* Si2Ti in Fddd, no. 70, magnesium atoms randomly occupying titanium lattice sites, 9% of Ti sites, equivalent to 2.9 per 100 total lattice sites: PBEsol typical spacing from one magnesium atom to the closest other magnesium atom 4.52 Å, typical nearest-neighbor distance from Mg to Ti 3.17 Å, typical nearest-neighbor distance from Mg to Si 2.61 Å, typical spacing from one titanium atom to the closest other titanium atom 3.18 Å, typical nearest-neighbor distance from Ti to Si 2.54 Å, typical spacing from one silicon atom to the closest other silicon atom 2.51 Å